{"compound": "HfSiO4", "space_group": "I41/amd", "system": "Au on Si's site", "method": "DD-RSH-CAM", "Au–O nearest-neighbour bond length for charge +1 [Å]": 1.89, "displacement of Au from the lattice site in charge state +1 [Å]": 0.90, "Au–O nearest-neighbour bond length for charge 0 [Å]": 1.87, "displacement of Au from the lattice site in charge state 0 [Å]": 0.44, "Au–O nearest-neighbour bond length for charge -1 [Å]": 1.93, "displacement of Au from the lattice site in charge state -1 [Å]": 0.01}